Simulation summary

With HSE, we obtain for CoSe in P-3m1 a calculated monolayer band gap of 2.03 eV.

Calculations on rhombohedral PbBi₂Se₂S₂ in R3̄m with HSE yield a calculated monolayer band gap of 1.43 eV.

With r2SCAN+rVV10, we obtain for monoclinic C₁₂H₁₀CoN₆O₆ in P2₁/c a calculated monolayer band gap of 1.66 eV and a calculated smallest vertical gap between same-spin bands of the free-standing layer of 1.67 eV.

Calculations on monoclinic CrS₆F₂ in C2/m with HSE yield a calculated monolayer band gap of 1.97 eV.